Simulation summary

We ran TASK on interstitial H near the interface of amorphous Al2O3 on SnO(001) (0.2 Å into the SnO from interface 1, bonded to 1 O at charge +1, bonded to 1 Sn at charge -1) (remark: one site in one model; one charge is only metastable; the same calculation in HSE06 missed its lab check) and found that its transition level above valence band of SnO (+1/0) is 1.30 eV and its transition level above valence band of SnO (0/-1) is -0.74 eV.